Simulation summary

Q: What does DFT-r2SCAN give for BaH(OH) (space group P4/nmm)?
A: The shear modulus is 25 GPa and the Young's modulus is 63 GPa.

Q: What does r2SCAN+U give for double perovskite Ba2MgMoO6?
A: The shear modulus is 82 GPa and the Young's modulus is 204 GPa.